First-principles data

* InGaZnO₄ (indium gallium zinc oxide) (P2/m), In vacancy (V_In), Ga and Zn ordered in rows, charge -2, spin 1/2, on the In site with 6 O at a mean 2.19 Å, about Cs symmetry, nucleus: In with 6 O at 2.13 to 2.23 Å, 5.07 Å from the atom with the most spin, mean of 2 alike: HSE06 Voronoi atomic spin population ρ 0.000 electrons
* OH-functionalized amorphous SiO₂ at 4.1 OH/nm², etch step (*O)2SiF2 + CF4(g) → (*O)SiF3 + *OCF3 (CF4 breaking the Si-O back bond; once the site has reacted with 1 HF), at the silicon atom that originally has 1.57 and 1.58 Å Si-F bonds and 1.60 and 1.61 Å Si-O bonds, losing the 1.61 Å bond, 1.45 nm² per cell: transition-state theory on HSE06-D3(BJ)//r2SCAN+rVV10 with a CCSD(T) cluster correction (remark: r2SCAN+rVV10 missed its lab check on barriers; one patch of a glass that a learned potential made; one site of one small amorphous model; the surface is metastable, as it has a lower form) log10(r/s⁻¹) for barrier crossing per vacant site from the gas at 1 Torr and 25 °C -50.6, log10(r/s⁻¹) for barrier crossing per vacant site from the gas at 1 Torr and 250 °C -28.1, log10(r/s⁻¹) for barrier crossing per vacant site from the gas at 1 Torr and 600 °C -16.0, log base 10 of the per-second reaction rate constant of the adsorbed species at 25 °C -42.9, log base 10 of the per-second reaction rate constant of the adsorbed species at 250 °C -19.5
* monoclinic HfO2 (P21/c), F on O's site, charge 0, spin 1/2, on the O site with 3 Hf at a mean 2.08 Å, about C1 symmetry, nucleus: Hf with 7 O at 2.05 to 2.24 Å, 3.38 Å from the atom with the most spin: DD-PBE0 on HSE06 geometries (remark: hardly checked against measurements for such a metal; the orbital term is left out, and may be large; the isotropic part lacks core polarization) Hf-177 isotropic HFCC 19.4 MHz, ¹⁷⁷Hf dipolar HFC A_dip (A∥ = A_iso + 2A_dip) -1.00 MHz
* C2H4 adsorbed on bare Si(100), with buckled dimers (p(2×2)), coverage 0.85 per nm², intact: r2SCAN+rVV10 E_def,surf 0.38 eV, deformation energy of the adsorbate 2.47 eV, E_int between the deformed adsorbate and surface -5.19 eV, Ec^nl contribution to E_ads -0.16 eV, change in zero-point vibrational energy on adsorption 0.06 eV, top harmonic vibrational wavenumber of the adsorbate 3101 cm⁻¹
* clean Ru(0001), reaction [C4H9S]* + Ru(dmpd)2 → dmpd* + [C4H9S]Ru(dmpd) (Ru(dmpd)2 = bis(2,4-dimethylpentadienyl)ruthenium) at a full inhibitor layer of butanethiol (bound by BuSH → C4H9S* + ½ H2; 5.7 per nm²), 1.57 nm² periodic slab, gas held at 10 Pa: transition-state theory on r2SCAN+rVV10 (remark: not checked against measurements; a surface atom is drawn up, over an unknown barrier; an inhibitor lifts off the surface, over an unknown barrier; from a constrained structure, not a true saddle; with estimated vibrations) log10 A (s⁻¹), reaction from the adsorbed state, 250 °C 12.3, log10(k/s⁻¹) from the adsorbed state at 250 °C -59.4